We ran r2SCAN+rVV10 on MoCl5 adsorbed on a full inhibitor layer of (dimethylamino)trimethylsilane (bound by SiMe3(NMe2) + H* → SiC3H9* + C2H7N; 2.8 per nm²), less one molecule per cell, on Cu2O(100) with 5.6 bridging OH per nm² (a model of copper's native oxide) (1.43 nm² cell) and found that its minimum Cl(molecule)–Cu(surface) distance is 2.52 Å, its minimum Mo(molecule)–O(surface) distance is 2.21 Å, its Mo height of the precursor above the pristine layer's top heavy atom is -1.0 Å and its net Bader charge of the adsorbed molecule is -1.00 e.
We ran r2SCAN+rVV10 on HfCl4 adsorbed on a full inhibitor layer of pyrrole (bound by pyrrole → C4H4N* + ½ H2; 4.0 per nm²), less one molecule per cell, on Cu (111), bare (1.48 nm² of surface per supercell) (remark: the inhibitors move aside, over an unknown barrier) and found that its minimum Cl(molecule)–Cu(surface) distance is 2.34 Å, its nearest-neighbour distance from the molecule's Hf to inhibitor N is 2.33 Å, its Hf height of the precursor above the pristine layer's top heavy atom is -0.3 Å and its net Bader charge of the adsorbed molecule is -0.05 e.